Simulation summary

Formula & Symmetry & Case & Functional & Remark & Result & observed \\
\hline
Ti2GeSi3 & C222 & - & RPBE & doubtful: the average over energy may be far from the value at the Fermi level itself, and can even change the other way & density of states N(E) averaged over approximately E$_{F}$ ± 0.4 eV 0.359 states/eV per atom & - \\
Fe$_{6}$Co$_{6}$PtNi & P4mm & +0.5% (100) biaxial strain & DFT-PBE & - & density of states N(E) averaged over approximately E$_{F}$ ± 0.4 eV 0.853 states/eV per atom; spin polarization around the Fermi energy -59.79 %; maximum atom-resolved spin moment 2.807 μ_B; E$_{strained}$ − E$_{unstrained}$ 0.370 meV/atom; direction-averaged in-plane stress σ$_{ip}$ (positive for tension) 0.970 GPa & - \\
tantalum rhenium sulfide Ta3ReS8 & P-6m2 & at 1.5 GPa & PBE+D3(BJ) & - & density of states N(E) averaged over approximately E$_{F}$ ± 0.4 eV 0.608 states/eV per atom; spin polarization around the Fermi energy 2.06 %; maximum atom-resolved spin moment 0.164 μ_B & - \\
TiTa5Al6 & P2/m & at 12 GPa & r2SCAN+rVV10 & - & density of states N(E) averaged over approximately E$_{F}$ ± 0.4 eV 0.418 states/eV per atom & - \\
MnFe2Pt2Co7 & Pmm2 & +3% shear strain between [100] and [010] & DFT-PBE & - & density of states N(E) averaged over approximately E$_{F}$ ± 0.4 eV 1.114 states/eV per atom; spin polarization around the Fermi energy -47.25 %; maximum atom-resolved spin moment 3.294 μ_B; E$_{strained}$ − E$_{unstrained}$ 4.063 meV/atom; shear stress 3.472 GPa & - \\
Sn$_{4}$S$_{5}$SeTe$_{2}$ & Cm & +1.5% (010) biaxial strain & DFT-PBE & doubtful: the average over energy may be far from the value at the Fermi level itself, and can even change the other way & density of states N(E) averaged over approximately E$_{F}$ ± 0.4 eV 0.189 states/eV per atom & - \\
Fe$_{3}$AlH & Pm-3m & antiferromagnetic order between adjacent (111) planes & PW91 & - & density of states N(E) averaged over approximately E$_{F}$ ± 0.4 eV 0.964 states/eV per atom; maximum atom-resolved spin moment 1.572 μ_B & - \\
WTiO$_{4}$ & C2/m & - & WC & - & density of states N(E) averaged over approximately E$_{F}$ ± 0.4 eV 0.182 states/eV per atom & - \\
CoPd3Cu2Sn6 & P-3m1 & -3% uniaxial strain along [0001] & DFT-PBE & doubtful: the average over energy may be far from the value at the Fermi level itself, and can even change the other way & density of states N(E) averaged over approximately E$_{F}$ ± 0.4 eV 0.494 states/eV per atom & - \\
Cr$_{2}$MnSb$_{3}$ & P-3m1 & - & DFT (LDA) & doubtful & density of states N(E) averaged over approximately E$_{F}$ ± 0.4 eV 1.384 states/eV per atom; spin polarization around the Fermi energy 0.62 %; maximum atom-resolved spin moment 3.375 μ_B & - \\
RuRhAl$_{2}$ & Pm & - & rSCAN & - & density of states N(E) averaged over approximately E$_{F}$ ± 0.4 eV 0.309 states/eV per atom & - \\
NbMoS4 & P-3m1 & +1.6% biaxial strain in the (0001) plane & DFT (LDA) & doubtful: the average over energy may be far from the value at the Fermi level itself, and can even change the other way & density of states N(E) averaged over approximately E$_{F}$ ± 0.4 eV 0.363 states/eV per atom & - \\
TlHg$_{3}$O$_{2}$ & Pmma & - & PBE+D3 & - & density of states N(E) averaged over approximately E$_{F}$ ± 0.4 eV 0.234 states/eV per atom & - \\
Ba$_{4}$As$_{3}$ & I-43d & uniaxial strain ε = -3% along [001] & DFT-PBE & - & density of states N(E) averaged over approximately E$_{F}$ ± 0.4 eV 0.641 states/eV per atom & - \\
Nb2Mo2SSe7 & P3m1 & +1.6% uniaxial strain along [1-100] & DFT (LDA) & - & density of states N(E) averaged over approximately E$_{F}$ ± 0.4 eV 0.384 states/eV per atom & - \\
MnNi2Cu & Cmmm & -0.5% uniaxial strain along [100] & DFT (LDA) & doubtful & density of states N(E) averaged over approximately E$_{F}$ ± 0.4 eV 0.887 states/eV per atom & - \\
NiCu$_{7}$In$_{4}$ & P-3m1 & under an applied pressure of 16 GPa & WC & - & density of states N(E) averaged over approximately E$_{F}$ ± 0.4 eV 0.245 states/eV per atom & - \\
CoNi$_{7}$Si$_{4}$ & P-3m1 & - & WC & - & density of states N(E) averaged over approximately E$_{F}$ ± 0.4 eV 0.574 states/eV per atom & - \\
TiTaAl$_{2}$ & Amm2 & -1% (010) biaxial strain & DFT-PBEsol & - & density of states N(E) averaged over approximately E$_{F}$ ± 0.4 eV 0.639 states/eV per atom; E$_{strained}$ − E$_{unstrained}$ 3.335 meV/atom; direction-averaged in-plane stress σ$_{ip}$ (positive for tension) -3.136 GPa & - \\
NaCl-type CdSe & - & geometry optimized from Pmmn & r2SCAN+D3(BJ) & doubtful & density of states N(E) averaged over approximately E$_{F}$ ± 0.4 eV 0.088 states/eV per atom & - \\
Co$_{4}$NiSi$_{10}$ & R-3m & - & DFT (LDA) & - & density of states N(E) averaged over approximately E$_{F}$ ± 0.4 eV 0.272 states/eV per atom & - \\
spinel HgCr$_{2}$S$_{4}$ & - & - & DFT-PBEsol & - & density of states N(E) averaged over approximately E$_{F}$ ± 0.4 eV 0.091 states/eV per atom; spin polarization around the Fermi energy 40.25 %; maximum atom-resolved spin moment 2.657 μ_B & ordered moment = 2.71 μB (for Cr, 4.2 K) \\
HfZrTi$_{2}$Nb$_{2}$N$_{6}$ & P3m1 & +2.4% (0001) biaxial strain & DFT-PBEsol & - & density of states N(E) averaged over approximately E$_{F}$ ± 0.4 eV 0.406 states/eV per atom; direction-averaged in-plane stress σ$_{ip}$ (positive for tension) 9.836 GPa & - \\
Ti4Hf4CN7 & Amm2 & - & DFT-PBEsol & - & density of states N(E) averaged over approximately E$_{F}$ ± 0.4 eV 0.334 states/eV per atom & - \\
TaNbCo$_{4}$ & P-6m2 & -0.8% (0001) biaxial strain & DFT-PBE & - & density of states N(E) averaged over approximately E$_{F}$ ± 0.4 eV 1.486 states/eV per atom; spin polarization around the Fermi energy -6.38 %; maximum atom-resolved spin moment 0.478 μ_B; E$_{strained}$ − E$_{unstrained}$ 2.444 meV/atom; direction-averaged in-plane stress σ$_{ip}$ (positive for tension) -3.018 GPa & - \\
Ni$_{3}$B & Pnma & +2.4% uniaxial deformation along [010], cell otherwise fixed & SCAN & - & density of states N(E) averaged over approximately E$_{F}$ ± 0.4 eV 0.864 states/eV per atom & - \\
W3MoS4Te4 & Pm & +2% uniaxial strain along [010] & PBE+D3(BJ) & - & density of states N(E) averaged over approximately E$_{F}$ ± 0.4 eV 0.322 states/eV per atom; E$_{strained}$ − E$_{unstrained}$ 3.779 meV/atom; uniaxial stress σ (positive in tension) 2.752 GPa & - \\
Sc$_{5}$Al$_{2}$P$_{7}$ & C2/m & -1% (010) biaxial strain & LAK & - & density of states N(E) averaged over approximately E$_{F}$ ± 0.4 eV 0.086 states/eV per atom & - \\
Cu3Te2Se & P-6m2 & - & DFT (LDA) & - & density of states N(E) averaged over approximately E$_{F}$ ± 0.4 eV 0.354 states/eV per atom & - \\
SnGe$_{4}$Pb & P2$_{1}$ & - & SCAN & - & density of states N(E) averaged over approximately E$_{F}$ ± 0.4 eV 0.090 states/eV per atom & - \\
LiLaP$_{2}$O$_{7}$ & I-4m2 & using the LiLaSb$_{2}$O$_{7}$ cell parameters & DFT-PBE & doubtful & density of states N(E) averaged over approximately E$_{F}$ ± 0.4 eV 0.137 states/eV per atom & - \\
TaTi$_{5}$C$_{4}$Si$_{2}$ & P-3m1 & - & PBE+SOC & - & density of states N(E) averaged over approximately E$_{F}$ ± 0.4 eV 0.303 states/eV per atom & - \\